We ran r2SCAN on a Zn atom (bonded to 4 O at 1.90 to 2.06 Å) (the lower in coupling of 2 such) in amorphous In-Zn oxide (In:Zn = 1:2) (defect-free, quenched sample 5) (remark: such values missed their lab check; a learned potential made the glass) and found that its C_Q(⁶⁷Zn) is 18.4 MHz and its electric field gradient asymmetry parameter is 0.83. We ran r2SCAN on a Zn atom (bonded to 5 O at 2.04 to 2.35 Å) in indium zinc oxide (amorphous, 1 In per 5 Zn) (defect-free, quenched sample 6) (remark: such values missed their lab check; a learned potential made the glass) and found that its C_Q(⁶⁷Zn) is 5.5 MHz and its electric field gradient asymmetry parameter is 0.34. When a Zn atom (bonded to 4 O; 3.85 Å from the defect) at an O vacancy holding two H (charge +2; as one H on metal and a hydroxyl; the missing O was bonded to 2 Ga and 2 Zn; nearest metals Ga at 1.9 Å, Zn at 1.9 Å, Ga at 2.4 Å, Zn at 2.5 Å and Zn at 3.3 Å) in gallium zinc oxide (amorphous, 2 Ga per 1 Zn) is calculated with LAK on r²SCAN geometries (remark: such values missed their lab check; a learned potential made the glass), the C_Q(⁶⁷Zn) is 26.3 MHz. When a Zn atom (bonded to 5 O; 3.50 Å from the defect) at an O vacancy with one H 2.9 Å away (charge -1; as H on metal; the missing O was bonded to 1 Ga and 2 Zn; the metals nearest to the vacant site are Ga at 1.5 Å, Zn at 1.7 Å, Zn at 1.8 Å, Zn at 2.7 Å and Ga at 3.3 Å) in amorphous In-Ga-Zn oxide (In:Ga:Zn = 1:3:6) is calculated with HSE06 on r²SCAN geometries (remark: such values missed their lab check; a learned potential made the glass; metals trap two of the electrons, and in HSE06 such forms are almost never as stable as charge +1; the sign means little, as η is near 1), the C_Q(⁶⁷Zn) is 13.8 MHz. We ran HSE06 on r²SCAN geometries on a Zn atom (bonded to 4 O at 1.95 to 1.98 Å) in indium zinc oxide (amorphous, 1 In per 3 Zn) (defect-free, quenched sample 5) (remark: such values missed their lab check; a learned potential made the glass) and found that its C_Q(⁶⁷Zn) is -11.0 MHz. When a Zn atom (bonded to 4 O; 3.36 Å from the defect) at an O vacancy (charge +2; the missing O was bonded to 2 Ga and 1 Zn; nearest metals Zn at 2.8 Å, Ga at 2.9 Å, Ga at 3.0 Å, Zn at 3.0 Å and Ga at 3.3 Å) in gallium zinc oxide (amorphous, 1 Ga per 2 Zn) is calculated with HSE06 on r²SCAN geometries (remark: such values missed their lab check; a learned potential made the glass; includes a lasting rearrangement of the glass), the C_Q(⁶⁷Zn) is 25.4 MHz. We ran r2SCAN on a Zn atom (bonded to 4 O at 1.89 to 2.20 Å) in gallium zinc oxide (amorphous, 1 Ga per 5 Zn) (defect-free, quenched sample 3) (remark: such values missed their lab check; a learned potential made the glass; the sign means little, as η is near 1) and found that its C_Q(⁶⁷Zn) is 27.7 MHz and its electric field gradient asymmetry parameter is 0.90. When a Zn atom (bonded to 4 O; 3.30 Å from the defect) at an O vacancy holding one H (charge +1; as H on metal; the missing O was bonded to 2 Ga and 1 Zn; nearest metals Ga at 1.6 Å, Ga at 2.0 Å, Zn at 2.5 Å, Zn at 3.1 Å and Zn at 3.3 Å) in gallium zinc oxide (amorphous, 1 Ga per 1 Zn) is calculated with HSE06 on r²SCAN geometries (remark: such values missed their lab check; a learned potential made the glass), the C_Q(⁶⁷Zn) is -31.2 MHz.